Q: What does r2SCAN+D3(BJ) give for C2HBr5 (Pnma) (at 1.5 GPa)?
A: The calculated minimum direct band gap is 3.055 eV.